Relaxed structures from a DFT study of the reaction O-H* + O-In(OH)2* → (O)2In(OH)* + H2O (condensation; following O-H* + InMe3 → O-InMe2* + CH4 and then O-InMe2* + H2O → O-InMe(OH)* + CH4 and then O-InMe(OH)* + H2O → O-In(OH)2* + CH4; the grafted In is bonded to one O and one OH of the surface) on hydroxylated bixbyite In2O3(111), with 3.4 bridging OH per nm²

They can include metastable forms and reference structures, such as a clean host or a free molecule. Learned potentials proposed many of the starting structures, and made any amorphous part.

A slab (H13In49O80), relaxed in r2SCAN+rVV10 with the first 49 atoms held:
142
Lattice="14.3236 0 0 -7.1618 12.4046 0 0 0 27.5" pbc="T T F"
H 4.276 0.312 6.001
H 11.913 3.546 6
H 5.291 8.563 6
H 0.086 6.326 6.257
H -1.729 9.163 6.256
H 1.632 9.319 6.257
O 4.125 0.157 6.938
O 12.12 3.493 6.937
O 5.232 8.755 6.94
O -0.043 6.332 7.211
O 1.694 9.202 7.21
O -1.659 9.272 7.21
O 3.449 5.996 7.622
O -3.696 6.416 7.621
O 0.241 12.394 7.621
O 8.838 3.029 7.812
O 5.363 3.233 7.812
O 7.277 6.14 7.812
O 10.528 0.13 7.859
O 2.008 3.218 7.858
O 8.942 9.052 7.859
In -1.904 5.331 8.169
In 3.492 8.091 8.17
In -1.595 11.385 8.169
In 3.666 1.933 8.328
In 7.031 1.986 8.265
In 10.812 2.209 8.328
In 9.084 5.096 8.264
In 5.364 5.319 8.264
In 7 8.26 8.328
In -0.003 8.269 8.389
In 1.7 5.216 8.525
In -3.497 8.32 8.525
In 1.79 11.269 8.525
In 0.347 2.245 8.673
In -5.394 10.978 8.673
In 5.04 11.583 8.672
O 1.87 0.644 8.817
O 12.826 1.298 8.816
O 6.782 10.46 8.818
O -0.257 4.351 9.133
O 3.517 10.007 9.134
O -3.268 10.448 9.133
O 5.279 0.783 9.196
O 11.002 4.181 9.196
O 5.198 7.437 9.195
O -1.653 7.294 9.305
O 1.667 7.327 9.305
O -0.021 10.185 9.306
O 7.324 2.227 10.34
O 5.443 4.941 10.33
O 8.723 5.185 10.34
O 10.54 1.832 10.549
O 3.476 2.354 10.521
O 7.45 8.203 10.521
O 1.941 4.889 10.686
O -3.901 8.276 10.693
O 1.955 11.653 10.709
O 0.299 2.03 10.836
O -5.548 11.14 10.83
O 5.26 11.646 10.841
In 12.548 1.356 11.145
In 2.056 0.871 11.162
In 5.389 1.312 11.186
In 10.502 4.033 11.214
In 5.564 7.074 11.211
In 6.896 10.178 11.16
In 0.002 4.146 11.31
In -3.578 10.335 11.314
In 3.575 10.336 11.316
In 7.157 4.118 11.366
In 0.265 10.482 11.44
In 8.769 1.183 11.537
In 3.808 4.228 11.473
In 1.78 6.93 11.453
In 8.904 6.977 11.465
In -2.062 7.388 11.461
O -0.291 6.261 11.772
O 1.862 9.035 11.777
O -1.589 9.538 11.789
O -1.924 3.398 11.935
O -3.259 12.388 11.949
O 5.189 9.044 11.955
O 6.856 0.056 12.087
O 10.835 5.918 12.132
O 3.757 6.434 12.132
O 5.591 3.043 12.388
O 8.882 3.253 12.391
O 6.995 6.017 12.373
O 1.643 0.982 13.286
O 12.668 0.959 13.256
O 7.262 10.452 13.254
O 0.279 3.971 13.477
O 3.301 4.083 13.473
O 9.025 7.47 13.465
O -3.875 10.184 13.474
O 3.551 10.675 13.479
O 9.054 0.73 13.658
O 1.485 7.002 13.802
O -1.864 7.623 13.794
In 2.1 9.093 13.945
O 0.365 10.265 13.911
In -0.342 6.04 13.959
In -1.786 9.679 13.97
In -1.652 3.068 14.114
In 5.386 9.45 14.122
In -3.739 12.342 14.109
In 7.111 0.083 14.206
In 7.167 12.38 14.194
In 3.488 6.076 14.336
In 10.652 6.339 14.333
In 10.97 0.192 14.398
In 7.273 6.295 14.449
In 1.861 2.93 14.493
In 8.939 2.96 14.475
In 5.176 3.2 14.456
In 8.754 9.29 14.458
O -1.997 5.071 14.778
O 3.787 8.168 14.777
O -1.857 11.614 14.785
O 7 2.139 14.888
O 10.886 2.317 14.939
O 8.939 5.046 14.888
O 5.452 5.256 14.892
O 3.652 1.841 15.038
O 6.916 8.294 15.045
O 5.585 11.349 15.256
O -0.004 1.939 15.352
O -5.462 11.41 15.383
O 2.169 4.806 15.688
O -4.095 8.129 15.687
H -0.208 1.73 16.294
H -5.46 11.571 16.334
O 3.287 12.272 16.523
H 2.258 4.817 16.645
H -4.23 8.001 16.631
H 10.254 0.756 16.844
In 5.154 11.558 17.259
O 13.503 0.763 17.653
H 5.09 9.194 18.039
O 5.156 10.024 18.523
H 13.705 0.922 18.578

A slab (H13In49O80), relaxed in r2SCAN+rVV10 with the first 49 atoms held:
142
Lattice="14.3236 0 0 -7.1618 12.4046 0 0 0 27.5" pbc="T T F"
H 4.276 0.312 6.001
H 11.913 3.546 6
H 5.291 8.563 6
H 0.086 6.326 6.257
H -1.729 9.163 6.256
H 1.632 9.319 6.257
O 4.125 0.157 6.938
O 12.12 3.493 6.937
O 5.232 8.755 6.94
O -0.043 6.332 7.211
O 1.694 9.202 7.21
O -1.659 9.272 7.21
O 3.449 5.996 7.622
O -3.696 6.416 7.621
O 0.241 12.394 7.621
O 8.838 3.029 7.812
O 5.363 3.233 7.812
O 7.277 6.14 7.812
O 10.528 0.13 7.859
O 2.008 3.218 7.858
O 8.942 9.052 7.859
In -1.904 5.331 8.169
In 3.492 8.091 8.17
In -1.595 11.385 8.169
In 3.666 1.933 8.328
In 7.031 1.986 8.265
In 10.812 2.209 8.328
In 9.084 5.096 8.264
In 5.364 5.319 8.264
In 7 8.26 8.328
In -0.003 8.269 8.389
In 1.7 5.216 8.525
In -3.497 8.32 8.525
In 1.79 11.269 8.525
In 0.347 2.245 8.673
In -5.394 10.978 8.673
In 5.04 11.583 8.672
O 1.87 0.644 8.817
O 12.826 1.298 8.816
O 6.782 10.46 8.818
O -0.257 4.351 9.133
O 3.517 10.007 9.134
O -3.268 10.448 9.133
O 5.279 0.783 9.196
O 11.002 4.181 9.196
O 5.198 7.437 9.195
O -1.653 7.294 9.305
O 1.667 7.327 9.305
O -0.021 10.185 9.306
O 7.322 2.232 10.339
O 5.445 4.941 10.331
O 8.723 5.186 10.34
O 10.538 1.834 10.545
O 3.475 2.354 10.524
O 7.451 8.205 10.523
O 1.944 4.89 10.684
O -3.9 8.276 10.693
O 1.956 11.652 10.709
O 0.298 2.03 10.835
O -5.551 11.139 10.833
O 5.26 11.644 10.839
In 12.546 1.355 11.136
In 2.052 0.871 11.167
In 5.385 1.314 11.186
In 10.5 4.036 11.211
In 5.565 7.076 11.213
In 6.894 10.179 11.169
In 0.004 4.147 11.306
In -3.579 10.335 11.313
In 3.579 10.327 11.312
In 7.158 4.12 11.37
In 0.267 10.48 11.439
In 8.766 1.185 11.528
In 3.81 4.23 11.475
In 1.781 6.93 11.455
In 8.905 6.979 11.467
In -2.06 7.388 11.46
O -0.29 6.261 11.77
O 1.862 9.034 11.778
O -1.59 9.538 11.789
O -1.925 3.398 11.928
O -3.262 12.389 11.949
O 5.195 9.043 11.963
O 6.854 0.056 12.081
O 10.836 5.92 12.132
O 3.758 6.434 12.132
O 5.595 3.04 12.392
O 8.889 3.256 12.396
O 6.997 6.018 12.375
O 12.654 0.96 13.246
O 1.634 0.979 13.294
O 7.246 10.465 13.272
O 0.283 3.972 13.468
O 3.306 4.084 13.476
O 9.025 7.469 13.47
O -3.878 10.181 13.47
O 3.558 10.669 13.467
O 9.051 0.744 13.645
O 1.486 7.004 13.803
O -1.858 7.618 13.793
O 0.365 10.269 13.904
In -0.338 6.035 13.957
In 2.101 9.097 13.95
In -1.788 9.675 13.969
In -1.651 3.06 14.095
In 5.381 9.466 14.146
In -3.744 12.34 14.108
In 7.107 0.083 14.197
In 7.152 12.389 14.208
In 3.49 6.078 14.339
In 10.655 6.337 14.332
In 10.952 0.181 14.379
In 1.862 2.935 14.497
In 8.951 2.954 14.481
In 5.18 3.198 14.46
In 7.276 6.294 14.452
In 8.753 9.291 14.46
O -1.998 5.059 14.768
O 3.786 8.169 14.775
O -1.86 11.612 14.781
O 7.007 2.133 14.899
O 8.946 5.039 14.89
O 5.456 5.255 14.893
O 3.654 1.839 15.033
O 10.901 2.292 14.992
O 6.918 8.296 15.042
O -0.006 1.947 15.343
O 5.562 11.394 15.294
O -5.458 11.403 15.389
O 2.163 4.807 15.685
O -4.079 8.132 15.678
H -0.369 1.813 16.259
H -5.403 11.528 16.344
O 3.082 12.006 16.401
H 2.223 4.823 16.644
H -4.163 8.023 16.63
H 9.706 0.286 16.813
H 12.057 1.884 17.075
In 5.03 11.8 17.265
O 12.766 1.343 17.454
H 5.401 9.559 18.27
O 5.435 10.443 18.651

A slab (H13In49O80), relaxed in r2SCAN+rVV10 with the first 49 atoms held:
142
Lattice="14.3236 0 0 -7.1618 12.4046 0 0 0 27.5" pbc="T T F"
H 4.276 0.312 6.001
H 11.913 3.546 6
H 5.291 8.563 6
H 0.086 6.326 6.257
H -1.729 9.163 6.256
H 1.632 9.319 6.257
O 4.125 0.157 6.938
O 12.12 3.493 6.937
O 5.232 8.755 6.94
O -0.043 6.332 7.211
O 1.694 9.202 7.21
O -1.659 9.272 7.21
O 3.449 5.996 7.622
O -3.696 6.416 7.621
O 0.241 12.394 7.621
O 8.838 3.029 7.812
O 5.363 3.233 7.812
O 7.277 6.14 7.812
O 10.528 0.13 7.859
O 2.008 3.218 7.858
O 8.942 9.052 7.859
In -1.904 5.331 8.169
In 3.492 8.091 8.17
In -1.595 11.385 8.169
In 3.666 1.933 8.328
In 7.031 1.986 8.265
In 10.812 2.209 8.328
In 9.084 5.096 8.264
In 5.364 5.319 8.264
In 7 8.26 8.328
In -0.003 8.269 8.389
In 1.7 5.216 8.525
In -3.497 8.32 8.525
In 1.79 11.269 8.525
In 0.347 2.245 8.673
In -5.394 10.978 8.673
In 5.04 11.583 8.672
O 1.87 0.644 8.817
O 12.826 1.298 8.816
O 6.782 10.46 8.818
O -0.257 4.351 9.133
O 3.517 10.007 9.134
O -3.268 10.448 9.133
O 5.279 0.783 9.196
O 11.002 4.181 9.196
O 5.198 7.437 9.195
O -1.653 7.294 9.305
O 1.667 7.327 9.305
O -0.021 10.185 9.306
O 7.322 2.232 10.339
O 5.445 4.94 10.331
O 8.723 5.186 10.34
O 10.539 1.834 10.544
O 3.474 2.354 10.524
O 7.451 8.207 10.523
O 1.944 4.89 10.684
O -3.9 8.276 10.692
O 1.958 11.652 10.71
O 0.298 2.03 10.836
O -5.553 11.139 10.835
O 5.26 11.645 10.839
In 12.547 1.354 11.136
In 2.051 0.871 11.169
In 5.384 1.314 11.186
In 10.5 4.036 11.211
In 5.565 7.077 11.214
In 6.893 10.18 11.174
In 0.004 4.149 11.306
In -3.579 10.335 11.312
In 3.581 10.325 11.313
In 7.157 4.12 11.37
In 0.267 10.48 11.439
In 8.766 1.186 11.525
In 3.81 4.23 11.475
In 1.782 6.931 11.455
In 8.905 6.979 11.465
In -2.06 7.388 11.459
O -0.29 6.262 11.768
O 1.863 9.035 11.779
O -1.59 9.539 11.789
O -1.925 3.396 11.927
O -3.264 12.389 11.95
O 5.195 9.044 11.966
O 6.853 0.056 12.079
O 10.837 5.919 12.13
O 3.759 6.432 12.132
O 5.596 3.039 12.392
O 8.888 3.256 12.395
O 6.998 6.018 12.373
O 12.653 0.958 13.247
O 1.633 0.978 13.297
O 7.236 10.472 13.28
O 0.284 3.976 13.465
O 3.306 4.083 13.476
O 9.03 7.469 13.466
O -3.88 10.182 13.47
O 3.564 10.67 13.47
O 9.05 0.747 13.642
O 1.485 7.005 13.8
O -1.858 7.619 13.793
O 0.366 10.27 13.903
In -0.338 6.037 13.956
In 2.1 9.098 13.951
In -1.789 9.676 13.968
In -1.65 3.062 14.091
In -3.745 12.34 14.109
In 7.106 0.083 14.195
In 5.379 9.466 14.158
In 7.149 12.393 14.218
In 3.492 6.079 14.339
In 10.655 6.338 14.331
In 10.949 0.183 14.373
In 1.862 2.936 14.497
In 8.949 2.955 14.48
In 5.178 3.196 14.46
In 7.275 6.293 14.45
In 8.752 9.29 14.459
O -1.998 5.059 14.766
O 3.785 8.168 14.768
O -1.861 11.612 14.782
O 7.007 2.131 14.901
O 8.946 5.039 14.889
O 5.457 5.252 14.887
O 3.653 1.839 15.036
O 10.902 2.293 14.993
O 6.921 8.293 15.028
O -0.005 1.952 15.342
O 5.558 11.403 15.322
O -5.458 11.402 15.391
O 2.164 4.809 15.684
O -4.081 8.131 15.68
H -0.395 1.843 16.253
H -5.401 11.52 16.346
O 3.063 12.006 16.39
H 2.227 4.831 16.643
H -4.186 8.01 16.628
H 9.667 0.277 16.793
H 12.005 1.951 16.962
In 5.006 11.874 17.264
O 12.705 1.444 17.404
O 5.399 10.602 18.735
H 5.556 11.07 19.561

A slab (H13In49O80), relaxed in r2SCAN+rVV10 with the first 49 atoms held:
142
Lattice="14.3236 0 0 -7.1618 12.4046 0 0 0 27.5" pbc="T T F"
H 4.276 0.312 6.001
H 11.913 3.546 6
H 5.291 8.563 6
H 0.086 6.326 6.257
H -1.729 9.163 6.256
H 1.632 9.319 6.257
O 4.125 0.157 6.938
O 12.12 3.493 6.937
O 5.232 8.755 6.94
O -0.043 6.332 7.211
O 1.694 9.202 7.21
O -1.659 9.272 7.21
O 3.449 5.996 7.622
O -3.696 6.416 7.621
O 0.241 12.394 7.621
O 8.838 3.029 7.812
O 5.363 3.233 7.812
O 7.277 6.14 7.812
O 10.528 0.13 7.859
O 2.008 3.218 7.858
O 8.942 9.052 7.859
In -1.904 5.331 8.169
In 3.492 8.091 8.17
In -1.595 11.385 8.169
In 3.666 1.933 8.328
In 7.031 1.986 8.265
In 10.812 2.209 8.328
In 9.084 5.096 8.264
In 5.364 5.319 8.264
In 7 8.26 8.328
In -0.003 8.269 8.389
In 1.7 5.216 8.525
In -3.497 8.32 8.525
In 1.79 11.269 8.525
In 0.347 2.245 8.673
In -5.394 10.978 8.673
In 5.04 11.583 8.672
O 1.87 0.644 8.817
O 12.826 1.298 8.816
O 6.782 10.46 8.818
O -0.257 4.351 9.133
O 3.517 10.007 9.134
O -3.268 10.448 9.133
O 5.279 0.783 9.196
O 11.002 4.181 9.196
O 5.198 7.437 9.195
O -1.653 7.294 9.305
O 1.667 7.327 9.305
O -0.021 10.185 9.306
O 7.321 2.247 10.332
O 5.442 4.946 10.334
O 8.727 5.186 10.339
O 3.461 2.356 10.533
O 7.458 8.197 10.518
O 10.546 1.829 10.552
O 1.953 4.901 10.694
O -3.902 8.269 10.688
O 1.936 11.657 10.698
O 0.299 2.033 10.842
O -5.548 11.143 10.824
O 5.252 11.644 10.844
In 6.899 10.187 11.12
In 2.038 0.869 11.192
In 5.369 1.325 11.182
In 12.552 1.341 11.161
In 10.505 4.025 11.211
In 5.58 7.058 11.2
In 0.006 4.151 11.311
In -3.585 10.334 11.307
In 3.538 10.331 11.316
In 7.163 4.119 11.37
In 8.76 1.188 11.526
In 3.813 4.233 11.485
In 1.805 6.941 11.464
In 8.919 6.972 11.461
In -2.046 7.387 11.46
In 0.248 10.488 11.454
O -0.265 6.26 11.795
O 1.842 9.021 11.795
O -1.62 9.531 11.763
O -1.919 3.381 11.938
O 5.192 9.045 11.889
O -3.279 12.395 11.961
O 6.838 0.092 12.059
O 10.866 5.906 12.126
O 3.785 6.456 12.175
O 5.585 3.056 12.387
O 8.889 3.262 12.395
O 7.008 6.017 12.378
O 7.292 10.441 13.228
O 1.585 0.935 13.337
O 12.685 0.934 13.294
O 3.486 10.655 13.442
O 0.279 3.952 13.486
O 3.305 4.098 13.484
O 9.068 7.443 13.463
O -3.884 10.183 13.474
O 9.044 0.751 13.637
O 1.546 7.006 13.835
O -1.826 7.619 13.794
O 0.285 10.327 13.761
In -0.301 6.042 13.977
In 2.024 9.118 14.02
In 5.484 9.42 13.977
In -1.798 9.687 13.953
In -1.664 3.059 14.101
In -3.763 12.334 14.118
In 7.084 0.1 14.176
In -3.636 6.317 14.327
In 7.098 12.297 14.287
In 10.948 0.158 14.409
In 3.513 6.098 14.371
In 1.868 2.919 14.471
In 8.953 2.923 14.48
In 5.172 3.204 14.458
In 7.308 6.263 14.453
In 8.787 9.255 14.462
O -1.963 5.06 14.787
O -1.883 11.622 14.8
O 6.988 2.146 14.881
O 8.971 5.016 14.892
O 5.458 5.264 14.902
O 3.91 8.274 14.88
O 3.642 1.84 15.029
O 10.906 2.278 14.964
O 6.96 8.263 15.017
O 5.419 11.185 15.282
O -0.005 1.912 15.407
O -5.506 11.357 15.415
O 2.17 4.795 15.687
O -4.048 8.109 15.679
O 1.864 9.443 16.16
O 2.929 11.96 16.341
H -0.155 1.938 16.359
H 1.315 10.207 16.371
H -5.481 11.447 16.374
In 3.898 10.014 16.475
H 2.186 4.841 16.647
H -4.11 8.007 16.632
H 10.376 0.204 16.994
H 5.507 8.972 18.045
O 4.737 9.524 18.212

A slab (H13In49O80), relaxed in r2SCAN+rVV10 with the first 49 atoms held:
142
Lattice="14.3236 0 0 -7.1618 12.4046 0 0 0 27.5" pbc="T T F"
H 4.276 0.312 6.001
H 11.913 3.546 6
H 5.291 8.563 6
H 0.086 6.326 6.257
H -1.729 9.163 6.256
H 1.632 9.319 6.257
O 4.125 0.157 6.938
O 12.12 3.493 6.937
O 5.232 8.755 6.94
O -0.043 6.332 7.211
O 1.694 9.202 7.21
O -1.659 9.272 7.21
O 3.449 5.996 7.622
O -3.696 6.416 7.621
O 0.241 12.394 7.621
O 8.838 3.029 7.812
O 5.363 3.233 7.812
O 7.277 6.14 7.812
O 10.528 0.13 7.859
O 2.008 3.218 7.858
O 8.942 9.052 7.859
In -1.904 5.331 8.169
In 3.492 8.091 8.17
In -1.595 11.385 8.169
In 3.666 1.933 8.328
In 7.031 1.986 8.265
In 10.812 2.209 8.328
In 9.084 5.096 8.264
In 5.364 5.319 8.264
In 7 8.26 8.328
In -0.003 8.269 8.389
In 1.7 5.216 8.525
In -3.497 8.32 8.525
In 1.79 11.269 8.525
In 0.347 2.245 8.673
In -5.394 10.978 8.673
In 5.04 11.583 8.672
O 1.87 0.644 8.817
O 12.826 1.298 8.816
O 6.782 10.46 8.818
O -0.257 4.351 9.133
O 3.517 10.007 9.134
O -3.268 10.448 9.133
O 5.279 0.783 9.196
O 11.002 4.181 9.196
O 5.198 7.437 9.195
O -1.653 7.294 9.305
O 1.667 7.327 9.305
O -0.021 10.185 9.306
O 7.323 2.227 10.34
O 5.444 4.942 10.33
O 8.725 5.186 10.339
O 10.54 1.833 10.548
O 3.475 2.354 10.522
O 7.448 8.203 10.523
O 1.943 4.888 10.685
O -3.901 8.275 10.693
O 1.954 11.654 10.709
O 0.299 2.028 10.836
O -5.549 11.138 10.83
O 5.259 11.646 10.841
In 12.55 1.356 11.144
In 2.055 0.871 11.162
In 5.388 1.312 11.186
In 10.503 4.033 11.214
In 5.564 7.076 11.212
In 6.895 10.179 11.162
In 0.003 4.146 11.309
In -3.577 10.335 11.312
In 3.575 10.335 11.316
In 7.157 4.12 11.363
In 0.263 10.482 11.442
In 8.769 1.184 11.535
In 3.809 4.229 11.472
In 1.782 6.929 11.451
In 8.905 6.977 11.466
In -2.061 7.387 11.459
O -0.29 6.26 11.77
O 1.861 9.034 11.777
O -1.592 9.539 11.791
O -1.922 3.398 11.936
O -3.26 12.388 11.948
O 5.188 9.046 11.958
O 6.854 0.055 12.086
O 10.838 5.918 12.134
O 3.759 6.434 12.134
O 5.592 3.043 12.386
O 8.882 3.255 12.389
O 6.997 6.019 12.373
O 1.642 0.98 13.288
O 12.669 0.955 13.255
O 7.258 10.454 13.258
O 0.281 3.971 13.475
O 3.303 4.082 13.473
O 9.028 7.468 13.468
O -3.879 10.186 13.474
O 3.55 10.676 13.479
O 9.053 0.731 13.652
O 1.486 7.003 13.802
O -1.859 7.621 13.789
In 2.098 9.093 13.943
O 0.363 10.265 13.908
In -0.339 6.04 13.956
In -1.793 9.675 13.971
In -1.649 3.069 14.115
In 5.384 9.451 14.128
In -3.74 12.341 14.109
In 7.11 0.08 14.205
In 7.165 12.38 14.2
In 3.489 6.076 14.336
In 10.656 6.336 14.333
In 10.969 0.194 14.389
In 7.277 6.293 14.448
In 1.862 2.928 14.492
In 8.937 2.959 14.472
In 5.177 3.199 14.455
In 8.753 9.289 14.458
O -1.993 5.072 14.781
O 3.784 8.17 14.78
O -1.859 11.61 14.785
O 6.999 2.136 14.887
O 10.886 2.32 14.931
O 8.942 5.042 14.887
O 5.453 5.256 14.887
O 3.654 1.84 15.036
O 6.917 8.292 15.038
O -0.005 1.941 15.349
O 5.579 11.353 15.267
O -5.466 11.409 15.387
O 2.168 4.804 15.69
O -4.079 8.132 15.677
H -0.21 1.725 16.292
H -5.468 11.572 16.337
O 3.275 12.308 16.516
H 2.248 4.816 16.647
H -4.169 8.023 16.628
H 10.252 0.804 16.81
In 5.135 11.596 17.264
O 13.526 0.779 17.637
H 4.903 9.282 18.173
H 13.724 0.953 18.559
O 5.082 10.126 18.6

A slab (H11In49O79), relaxed in r2SCAN+rVV10 with the first 49 atoms held:
139
Lattice="14.3236 0 0 -7.1618 12.4046 0 0 0 27.5" pbc="T T F"
H 4.276 0.312 6.001
H 11.913 3.546 6
H 5.291 8.563 6
H 0.086 6.326 6.257
H -1.729 9.163 6.256
H 1.632 9.319 6.257
O 4.125 0.157 6.938
O 12.12 3.493 6.937
O 5.232 8.755 6.94
O -0.043 6.332 7.211
O 1.694 9.202 7.21
O -1.659 9.272 7.21
O 3.449 5.996 7.622
O -3.696 6.416 7.621
O 0.241 12.394 7.621
O 8.838 3.029 7.812
O 5.363 3.233 7.812
O 7.277 6.14 7.812
O 10.528 0.13 7.859
O 2.008 3.218 7.858
O 8.942 9.052 7.859
In -1.904 5.331 8.169
In 3.492 8.091 8.17
In -1.595 11.385 8.169
In 3.666 1.933 8.328
In 7.031 1.986 8.265
In 10.812 2.209 8.328
In 9.084 5.096 8.264
In 5.364 5.319 8.264
In 7 8.26 8.328
In -0.003 8.269 8.389
In 1.7 5.216 8.525
In -3.497 8.32 8.525
In 1.79 11.269 8.525
In 0.347 2.245 8.673
In -5.394 10.978 8.673
In 5.04 11.583 8.672
O 1.87 0.644 8.817
O 12.826 1.298 8.816
O 6.782 10.46 8.818
O -0.257 4.351 9.133
O 3.517 10.007 9.134
O -3.268 10.448 9.133
O 5.279 0.783 9.196
O 11.002 4.181 9.196
O 5.198 7.437 9.195
O -1.653 7.294 9.305
O 1.667 7.327 9.305
O -0.021 10.185 9.306
O 7.333 2.218 10.344
O 5.453 4.937 10.331
O 8.729 5.182 10.35
O 10.536 1.835 10.546
O 3.489 2.358 10.513
O 7.447 8.189 10.515
O 1.945 4.888 10.682
O -3.904 8.282 10.7
O 1.958 11.651 10.717
O 0.309 2.034 10.829
O -5.555 11.139 10.832
O 5.247 11.65 10.835
In 2.08 0.872 11.145
In 12.553 1.374 11.102
In 6.876 10.161 11.132
In 5.393 1.302 11.194
In 10.501 4.04 11.219
In 5.562 7.063 11.211
In 0.005 4.151 11.308
In -3.581 10.344 11.323
In 3.573 10.328 11.31
In 7.166 4.109 11.375
In 0.262 10.482 11.44
In 3.814 4.226 11.473
In 1.781 6.927 11.454
In 8.902 6.983 11.486
In -2.066 7.393 11.463
In 8.778 1.177 11.556
O -0.295 6.269 11.763
O 1.859 9.04 11.784
O -1.59 9.544 11.799
O -1.924 3.406 11.935
O 5.156 9.029 11.939
O -3.249 12.383 11.962
O 6.88 0.061 12.101
O 10.821 5.93 12.144
O 3.756 6.422 12.131
O 5.6 3.036 12.389
O 8.899 3.226 12.413
O 7 6.012 12.378
O 1.679 1.01 13.25
O 12.71 0.977 13.193
O 7.187 10.412 13.205
O 0.292 3.991 13.464
O 3.314 4.075 13.475
O 9 7.492 13.494
O -3.88 10.193 13.49
O 3.574 10.684 13.503
O 9.094 0.69 13.717
O 1.483 6.996 13.794
O -1.865 7.624 13.793
In 2.091 9.08 13.946
O 0.367 10.262 13.935
In -0.349 6.044 13.951
In -1.795 9.68 13.983
In -1.619 3.073 14.122
In 5.369 9.466 14.128
In -7.119 12.373 14.051
In 7.104 0.078 14.217
In -3.796 12.311 14.175
In 11.085 0.198 14.338
In 3.496 6.068 14.337
In 10.644 6.352 14.349
In 1.869 2.936 14.497
In 8.972 2.926 14.503
In 5.181 3.185 14.458
In 7.28 6.292 14.455
In 8.751 9.329 14.506
O -2.005 5.065 14.768
O 3.782 8.163 14.753
O -1.869 11.613 14.792
O 7.015 2.128 14.886
O 8.952 5.021 14.878
O 5.464 5.246 14.886
O 3.652 1.832 15.042
O 10.937 2.238 14.969
O 6.89 8.296 15.073
O 0.017 1.969 15.301
O 5.578 11.446 15.323
O -5.689 11.359 15.392
O 2.181 4.815 15.688
O -4.081 8.124 15.689
H -0.073 1.718 16.256
H 2.278 4.826 16.644
H -4.189 8.041 16.641
In 7.059 11.239 16.877
H 6.965 8.819 16.983
O -0.219 0.698 17.66
O 7.183 9.44 17.704
H 0.332 0.845 18.432

A slab (H11In49O79), relaxed in r2SCAN+rVV10 with the first 49 atoms held:
139
Lattice="14.3236 0 0 -7.1618 12.4046 0 0 0 27.5" pbc="T T F"
H 4.276 0.312 6.001
H 11.913 3.546 6
H 5.291 8.563 6
H 0.086 6.326 6.257
H -1.729 9.163 6.256
H 1.632 9.319 6.257
O 4.125 0.157 6.938
O 12.12 3.493 6.937
O 5.232 8.755 6.94
O -0.043 6.332 7.211
O 1.694 9.202 7.21
O -1.659 9.272 7.21
O 3.449 5.996 7.622
O -3.696 6.416 7.621
O 0.241 12.394 7.621
O 8.838 3.029 7.812
O 5.363 3.233 7.812
O 7.277 6.14 7.812
O 10.528 0.13 7.859
O 2.008 3.218 7.858
O 8.942 9.052 7.859
In -1.904 5.331 8.169
In 3.492 8.091 8.17
In -1.595 11.385 8.169
In 3.666 1.933 8.328
In 7.031 1.986 8.265
In 10.812 2.209 8.328
In 9.084 5.096 8.264
In 5.364 5.319 8.264
In 7 8.26 8.328
In -0.003 8.269 8.389
In 1.7 5.216 8.525
In -3.497 8.32 8.525
In 1.79 11.269 8.525
In 0.347 2.245 8.673
In -5.394 10.978 8.673
In 5.04 11.583 8.672
O 1.87 0.644 8.817
O 12.826 1.298 8.816
O 6.782 10.46 8.818
O -0.257 4.351 9.133
O 3.517 10.007 9.134
O -3.268 10.448 9.133
O 5.279 0.783 9.196
O 11.002 4.181 9.196
O 5.198 7.437 9.195
O -1.653 7.294 9.305
O 1.667 7.327 9.305
O -0.021 10.185 9.306
O 7.323 2.22 10.344
O 5.436 4.941 10.332
O 8.722 5.183 10.343
O 10.523 1.84 10.542
O 3.487 2.36 10.512
O 7.446 8.193 10.515
O 1.943 4.887 10.685
O -3.901 8.275 10.695
O 1.963 11.652 10.724
O 0.304 2.028 10.831
O -5.55 11.143 10.83
O 5.258 11.643 10.833
In 2.077 0.876 11.137
In 12.535 1.372 11.105
In 6.886 10.161 11.14
In 5.396 1.311 11.189
In 10.497 4.034 11.216
In 5.553 7.076 11.217
In 0.01 4.146 11.308
In -3.579 10.336 11.316
In 3.584 10.339 11.331
In 7.148 4.118 11.36
In 0.27 10.48 11.444
In 3.803 4.225 11.489
In 1.781 6.93 11.454
In 8.901 6.979 11.474
In -2.061 7.386 11.463
In 8.773 1.179 11.56
O -0.287 6.259 11.775
O 1.871 9.038 11.786
O -1.585 9.542 11.788
O -1.916 3.416 11.914
O 5.178 9.045 11.972
O -3.248 12.388 11.954
O 6.875 0.063 12.1
O 10.826 5.919 12.136
O 3.751 6.422 12.137
O 5.582 3.045 12.39
O 8.87 3.239 12.39
O 6.992 6.018 12.373
O 12.621 0.966 13.18
O 7.258 10.421 13.219
O 1.672 1.014 13.252
O 0.286 3.964 13.488
O 3.275 4.064 13.489
O 9.021 7.478 13.475
O -3.873 10.184 13.471
O 3.566 10.686 13.532
O 9.069 0.708 13.73
O 1.485 6.996 13.808
O -1.862 7.62 13.779
O 0.368 10.256 13.922
In -0.342 6.041 13.964
In 2.105 9.085 13.951
In -1.79 9.674 13.97
In -7.144 12.383 13.995
In -1.62 3.064 14.095
In -3.747 12.333 14.133
In 7.103 0.079 14.219
In 5.386 9.489 14.176
In 3.476 6.065 14.342
In 10.649 6.334 14.333
In 11.013 0.214 14.433
In 7.255 6.312 14.45
In 1.821 2.901 14.535
In 8.895 2.983 14.473
In 5.143 3.196 14.458
In 8.76 9.302 14.475
O -1.993 5.073 14.778
O 3.79 8.159 14.767
O -1.858 11.606 14.793
O 6.973 2.14 14.881
O 10.865 2.399 14.868
O 8.918 5.059 14.894
O 5.44 5.254 14.888
O 6.919 8.311 15.047
O 3.629 1.832 15.059
O 5.632 11.479 15.244
O -5.477 11.414 15.345
O -0.162 1.816 15.373
O 2.134 4.784 15.702
O -4.061 8.131 15.674
H -5.593 11.596 16.295
H 10.945 1.591 16.563
H -4.13 8.033 16.627
H 2.217 4.789 16.659
In 13.227 0.505 16.753
O 11.171 0.666 16.782
O -6.768 12.318 17.95
H 7.275 11.724 18.652
